When the gas-phase reaction V(OH)4 → V(OH)3 + OH is calculated with PBE0-D3(BJ), the V-L bond length in the reactant (L = leaving ligand, bound through O) is 1.785 Å, the total Wiberg-Mayer bond index to the leaving ligand is 0.94, the relaxed stretching force constant of the bond being broken is 379 N/m, the Q_Bader(L), L = leaving ligand, reactant geometry is -0.57 e and the unrelaxed electronic dissociation energy is 425 kJ/mol.
When ZrO2:Ca (Pca2₁, 3.12% cation-site substitution, 1.56% of O sites vacant for charge balance) (one Zr31CaO63 quasi-random supercell as a single-domain (001) film, equibiaxial strain of -2%, Voigt axes set with 1 on the long axis and 3 on the polarization vector counted from the fluorite structure) is calculated with LDA (remark: not checked against measurements; functionals disagree widely), the d33,eff of a clamped film along the film normal is -2.67 pm/V.
When an O atom (bonded to 2 Ga and 1 Zn; 3.11 Å from the defect) at an O vacancy holding two H (charge +2; as one H on metal and a hydroxyl; the missing O was bonded to 2 In and 1 Zn; nearest metals In at 2.0 Å, Zn at 2.5 Å, Zn at 2.8 Å, Zn at 3.7 Å and Ga at 4.0 Å) in reduced-density amorphous InGaZnO4 (ρ = 4.75 g cm⁻³) is calculated with r2SCAN (remark: not checked against measurements; a learned potential made the glass; includes a lasting rearrangement of the glass; without the cell's charged background, about 0.2 eV higher per unit of positive charge; with the core hole its sign may differ), the O 1s binding energy shift in the initial-state approximation, relative to the O mean in the pristine film is -0.07 eV and the initial-state oxygen 1s core-electron binding energy minus that of the same atom without the defect is 0.20 eV.
When gaseous In(OH)3⁺ (doublet, cation of: trihydroxoindium) is calculated with ωB97X-D3(BJ), the vibrational zero-point energy is 1.008 eV, the lowest harmonic wavenumber ν̃_min is 80 cm-1 and the max. harmonic vib. freq. is 3853 cm-1.
We ran r2SCAN on a Zn atom (bonded to 4 O; 3.60 Å from the defect) at interstitial H (charge +1; as a hydroxyl; nearest metals Zn at 2.5 Å, Zn at 2.5 Å, Zn at 2.5 Å, Zn at 2.9 Å and Ga at 2.9 Å) in a-GaZnO (Ga:Zn = 1:2) (remark: not checked against measurements; a learned potential made the glass; without the cell's charged background, about 0.2 eV higher per unit of positive charge; with the core hole its sign may differ) and found that its Zn 1s binding energy shift in the initial-state approximation, relative to the Zn mean in the pristine film is 0.24 eV and its initial-state zinc 1s core-electron binding energy minus that of the same atom without the defect is -0.05 eV.
We ran RPBE//rev-vdW-DF2 on the reaction H2* + F* → HF* + H* on Mo(110) precovered with 8.0 O per nm² (1.12 nm² cell) (remark: not checked against measurements) and found that its reaction energy with each species adsorbed separately is 0.43 eV.
We ran r2SCAN on a suspended (100)-oriented film, 0.19 nm in thickness, of rhodium (space group Fm-3m) (1 monolayer) (remark: magnetic here, unlike the bulk, perhaps spuriously) and found that its maximum atomic magnetic moment is 1.53 Bohr magnetons and its net total of the atom-resolved magnetic moments (1-atom cell) is 1.53 Bohr magnetons.
We ran RPBE//rev-vdW-DF2 on the reaction Ni(CH2CHCH2)2* → Ni(CH2CHCH2)(CH2CCH2)* + H* on Ni-terminated δ-Ni2Si(100) (axes b < a < c) (remark: this method puts whole depositions too far uphill) and found that its reaction energy with each species adsorbed separately is 0.19 eV.
When the reaction AsH2C(CH3)3(g) → AsHC(CH3)3* + H* (dissociative adsorption) at two neighbouring rebonded atoms at a step's foot (bare Si and bare Si) on otherwise H-covered Si(001)-2×1 with rebonded SB steps (4.73 nm² cell) is calculated with RPBE//r2SCAN+rVV10 (remark: r2SCAN+rVV10 missed its lab check on barriers; a lower path may exist), the forward reaction barrier from the adsorbed state is 0.09 eV, the transition-state energy relative to the separated reactants is -0.36 eV and the reverse activation energy is 1.61 eV.
We ran r2SCAN+rVV10 on rev-vdW-DF2 geometries on an ordered monolayer of the phosphonic acid C8H19O3P (R-PO(OH)2 → RPO3H* + ½ H2, R = octyl) on clean cobalt (0001) surface (surface density 3.81 molecules per nm², 1 in each cell) (remark: not checked against measurements; uncertain by about 0.2 μB) and found that its spin moment change Δms of the FM slab on coating is 0.4 μB per molecule.
We ran HSE06 on Hf0.5Zr0.5O2:Sc (Pca2₁, 12.5% cation-site substitution, 3.12% of O sites vacant for charge balance) (zero external stress, one Hf14Zr14Sc4O62 SQS supercell, one domain, index 1 for the long axis and 3 for the polar axis, pointing along P relative to fluorite) (remark: not checked against measurements) and found that its C44 is 74 GPa, its C55 is 54 GPa and its C66 is 91 GPa.
We ran B2GP-PLYP-D3(BJ)//ωB97X-D3(BJ) on the gas-phase dissociative ionization e⁻ + Mo(cod)(CO) → Mo(cod)⁺ + CO + 2 e⁻ (cod: 1,5-cyclooctadiene) (remark: not checked against measurements; a ground state's spin is unsure) and found that its reaction threshold energy from thermochemistry at 0 K is 8.05 eV.
When Ru in place of one N atom 4.3 Å below the TiN(100) surface is calculated with RPBE on rescaled rev-vdW-DF2 geometries (remark: the same calculation in rev-vdW-DF2 missed its lab check on pure metals), the substitution energy (Ru taken from solid Ru, N returned to gaseous NH3 minus 3/2 H2) is 6.70 eV.
When a freestanding (001)-oriented HfO2 thin film 8 cation layers thick, cut from the ferroelectric orthorhombic Pca2_1 phase (polar c axis, 2 H2O adsorbed on each surface per 26 Å² cell, surfaces labeled by the as-cut polarization) is calculated with LDA on r2SCAN+rVV10 geometries (remark: not checked against measurements; the film left that phase as it relaxed, and what it became depends on the search; sensitive to the arrangement of H), the E_vac(P+ face) − E_vac(P− face) is -0.46 eV.
We ran scalar-relativistic Hartree-Fock on an isolated pair of neutral Ru and Hg atoms (lowest electronic state found, spin-unrestricted) (remark: unlike r2SCAN's) and found that its Nα − Nβ at R = 2 Å is 4.
When gaseous MoCpEt(CO)3 is calculated with ωB97M-V//PBE0-D3(BJ), the multiplicity (2S + 1) of the ground state is 1.
We ran harmonic transition-state theory on rev-vdW-DF2 on the reaction CO2* → CO* + O* on Si-terminated CoSi2(111) precovered with 3.6 CO per nm² (1.12 nm² cell) (remark: this method missed its lab check on clean surfaces' barriers) and found that its 200 °C forward rate constant, log10(k/s⁻¹) is 5.4, its 300 °C forward rate constant, log10(k/s⁻¹) is 6.9, its 400 °C forward rate constant, log10(k/s⁻¹) is 8.0 and its log10 of the reverse reaction rate per site in s⁻¹ at unit coverages and 300 °C is 10.6.
We ran r2SCAN on Zr replacing Ru at the coherent twin interface with (111) twin plane in ruthenium (space group Fm-3m) (remark: this method missed its lab check) and found that its change in fault energy per 1% of sites, estimated for a dilute random solid solution is -1.6 mJ/m².
When a Zn atom (bonded to 4 O; 2.31 Å from the defect) at interstitial H (charge +1; as a hydroxyl; nearest metals Zn at 2.2 Å, Zn at 2.3 Å, In at 2.7 Å, In at 2.7 Å and In at 2.8 Å) in amorphous In-Ga-Zn-O (In:Ga:Zn = 4:1:1) is calculated with r2SCAN (remark: such values missed their lab check; a learned potential made the glass; includes a lasting rearrangement of the glass; the sign means little, as η is near 1), the C_Q (e²qQ/h) of ⁶⁷Zn is -16.9 MHz and the quadrupolar asymmetry parameter ηQ is 0.99.
We ran scalar-relativistic r2SCAN on the isolated neutral K–Ni diatomic system (projectile: Ni, target: K at rest, energy: lab frame, scattering: classical, potential: repulsive part, state: lowest found) (remark: not checked against measurements) and found that its nuclear stopping cross-section Sn(E) at E = 250 eV is 363 eV Å², its nuclear stopping cross-section Sn(E) at E = 750 eV is 657 eV Å², its nuclear stopping cross-section Sn(E) at E = 2501 eV is 1180 eV Å² and its nuclear stopping cross-section Sn(E) at E = 7504 eV is 1730 eV Å².
When the point defect Ti_i in wurtzite gallium nitride (space group P63mc) (N↑ − N↓ equivalent to 0 μB at q = +4 and 1 μB at q = +3) is calculated with r2SCAN (remark: such values missed their lab check), the lattice relaxation energy in charge state +4, starting from the relaxed structure of charge state +3 is 0.62 eV, the SHR in charge state +4, from the geometry of charge state +3 is 16, the effective phonon energy at charge +4, +4/+3 configuration coordinate is 34 meV, the lattice relaxation energy in charge state +3, starting from the relaxed structure of charge state +4 is 0.70 eV, the SHR in charge state +3, from the geometry of charge state +4 is 18 and the effective phonon energy at charge +3, +4/+3 configuration coordinate is 33 meV.
We ran r2SCAN+rVV10 + harmonic transition-state theory on rescaled r2SCAN geometries and vibrations on diffusion of interstitial F in silver (space group Fm-3m) (remark: not checked against measurements; most of the impurity would be trapped at vacancies, so a measured diffusivity would be lower) and found that its log10 of the diffusion coefficient in m²/s at 100 °C is -11.1, its log10 of the diffusion coefficient in m²/s at 400 °C is -9.0, its log10 of the diffusion coefficient in m²/s at 800 °C is -8.0, its diffusion Ea (local Arrhenius slope, 400 °C) is 0.34 eV and its base-10 logarithm of the Arrhenius prefactor for diffusion in m²/s at 400 °C is -6.4.
We ran PBE0-D3(BJ)//ωB97X-D3(BJ) on the gas-phase dissociation AlMe2(GeH3) → AlMe2 + GeH3 (remark: not checked against measurements) and found that its dissociation energy at 0 K is 2.91 eV.
We ran rev-vdW-DF2 on N substituting for one Al atom in the top layer of Al/Ir-terminated IrAl(110) (N shifts off the site during geometry optimization) (remark: metastable, as the impurity lies lower away from the site) and found that its height of N relative to the top atomic plane of the clean surface is 0.31 Å, its off-site displacement of N is 1.50 Å, its N–Al nearest-neighbour distance is 1.91 Å, its N–Ir nearest-neighbour distance is 2.02 Å, its net charge on nitrogen (Bader partitioning) is -1.14 e and its maximal displacement magnitude among host atoms is 0.37 Å.
We ran HSE06 on r2SCAN geometries on an O atom (bonded to 1 In, 2 Ga and 1 Zn; 2.63 Å from the defect) at an O vacancy (charge 0; the missing O was bonded to 1 In and 2 Ga; nearest metals Ga at 1.6 Å, Ga at 1.7 Å, In at 2.0 Å, Ga at 3.0 Å and Ga at 3.3 Å) in amorphous In-Ga-Zn oxide (In:Ga:Zn = 1:4:1) (remark: such values missed their lab check; a learned potential made the glass) and found that its NQCC C_Q for ¹⁷O is -2.87 MHz.
We ran B2GP-PLYP-D3(BJ)//ωB97X-D3(BJ) on the gas-phase dissociative electron attachment e⁻ + Bi(vinyl)2 → Bi(vinyl) + C2H3⁻ (remark: not checked against measurements) and found that its reaction threshold energy from thermochemistry at 0 K is 1.59 eV.
We ran r2SCAN+rVV10 on the band of the symmetric C-H stretch of CH3 bonded to O (one mode per cell) at the reacting site after the step N-H* + Hf(MeCp)2Me(OMe) → N-Hf(MeCp)2(OMe)* + CH4 on β-Si3N4(0001) with 6.0 NH2/nm² and 6.0 NH/nm² (1.5 nm² surface cell) (remark: not checked against measurements; the product may have lower forms) and found that its integrated IR absorption intensity per cell, polarised along the surface normal is 4.6 km/mol.
We ran HSE06//r2SCAN+rVV10 on the reaction H(g) → H(surface) on initially bare bixbyite In2O3(111), after adsorbing 13.5 H per nm² (1.78 nm² cell) (remark: not checked against measurements; a rebuilt layer, which a real surface needn't reach; electrons probably enter the slab's conduction band, so it's sensitive to the cell and method; its electronic state is in doubt) and found that its coverage-averaged reaction energy, 0 → this coverage is -2.45 eV.
We ran r2SCAN+rVV10//rev-vdW-DF2 on Me-amd* + SiH3* formation from SiH3N(C(CH3)(NCH3))(CH3)* on (100)-oriented, Co/Si-terminated CoSi (Me-amd: N,N'-dimethylacetamidinate) (remark: not checked against measurements; the slab's lower magnetic state isn't used) and found that its reaction energy with each species adsorbed separately is -0.46 eV.
We ran LAK ΔSCF on r2SCAN geometries on an O atom (bonded to 1 W at 2.02 Å and 2 Hf at 2.11 to 2.32 Å; 1.7 Å into the orthorhombic Hf0.5Zr0.5O2 from the electrode's outer plane that the polarization points away from) in a stack of orthorhombic Hf0.5Zr0.5O2 between W(001) electrodes with 6.0 more O per nm² (remark: atoms' shifts narrowly missed their lab check; one small model of the interface; the stack has a lower, rebuilt form; the shift's zero is unsure by a few tenths of an eV) and found that its O 1s BE shift (vs. mean line in orthorhombic Hf0.5Zr0.5O2, 3–5.5 Å from the metal) is -0.68 eV.
When the reaction Br* + H* → HBr (ligand's removal by adsorbed hydrogen; following HBr → Br* + H*) on pristine Ir(111) surface (1.02 nm² supercell) is calculated with r2SCAN+rVV10 (remark: not checked against measurements), the reaction energy with products at infinite separation is 2.02 eV, the reaction energy ΔE before by-product desorption, products adsorbed is 1.55 eV and the energy required to desorb the gaseous product is 0.47 eV.
When P42/nmc tetragonal Hf0.5Zr0.5O2 containing 12.5% gadolinium and 12.5% niobium on the metal sites (zero pressure, one Hf12Zr12Gd4Nb4O64 SQS) is calculated with HSE06 on r2SCAN+rVV10 geometries (remark: the same calculation in r2SCAN+rVV10 missed its lab check), the ΔE relative to the polar Pca2_1 phase is -20.0 meV per formula unit.